DFT results

PBEsol+SOC run on monoclinic KMgCuS2 in P2/c, no. 13, neutral Cu-site vacancy, periodic cell with 40 atoms finished: M_tot per cell = 1 μ_B, largest on-site spin moment = 0.261 μ_B, maximum absolute site-resolved orbital moment m_orb = 0.004 μ_B
EAM (force field) run on tetragonal Co2Cu2Al in I4/mmm, no. 139 finished: lowest zone-center optical phonon frequency (negative if imaginary) = 134.7 cm⁻¹
r2SCAN run on tetragonal Hf4TiC5 in I4/m, no. 87, Ta on the Ti site, 1-in-4 replacement finished: ΔE_sub = -0.2 eV
PBEsol run on tetragonal ZrPt7Si2 in I4/mmm, no. 139, (100) slab, 4.0 Å thin film finished: DOS near EF (about ±0.2 eV) = 0.631 states/eV per atom
BEEF-vdW run on V2WMoS8 in P3m1 finished: DOS near EF (about ±0.4 eV) = 0.231 states/eV per atom, spin polarization near the Fermi level = -37.21 %, largest on-site spin moment = 0.840 μ_B
evGW0@r2SCAN run on orthorhombic InAl3N4 in Cmmm, no. 65, Sc on the In site, 1-in-4 replacement finished: calculated max. energy gap near EF = 4.530 eV, calculated highest occupied to lowest unoccupied eigenvalue gap = 4.530 eV
PBEsol+U run on monoclinic LiTiSi2O6 in C2/c, no. 15, (110) slab, 12.6 Å thin film finished: largest on-site spin moment = 0.938 μ_B
r2SCAN+SOC run on Sn5Ge2Si5 in P3m1, P substituting for Si (site 5 of 5), 1 in 15 (remark: doubtful: it includes the strain energy of another functional's geometry) finished: ΔE_sub = 0.5 eV
HSE06 run on orthorhombic Cd3Se2Te in Imm2, no. 44, (010) slab, 19.8 Å thin film finished: electron affinity = 4.3 eV
PET-OMAD-S (machine-learned potential) run on monoclinic Cu4ZnHgGe2S2Se6 in Cm, no. 8 finished: E_f = -0.3 eV per atom
r2SCAN run on La3CoBi in I4/mcm, (100) surface, 3.7 Å film (remark: doubtful) finished: DOS near EF (about ±0.2 eV) = 0.630 states/eV per atom
PBEsol run on Nb4Co5Sb5 in I-4, neutral Sb-on-Co antisite (8-fold site), 28-atom cell, from the pure elements finished: defect formation energy = 6.5 eV